At the r2SCAN meta-GGA level, Zn13Ga2O16 (I4/mmm) shows a net magnetization of 0.00 μ_B/atom.

At the HSE06 hybrid DFT level, Hf7Ge16SiO48 (P2) shows a net magnetization of 0.00 μ_B/atom.

According to r2SCAN meta-GGA, the (001) surface plane of Na4AgAsSe (Imma) has a surface formation energy of 0.46 J m-2.

According to r2SCAN+rVV10, TlHo2(AsO4)3 (I4_1/a) (remark: or more) has a highest hole effective mass in any crystal direction of 50 m₀.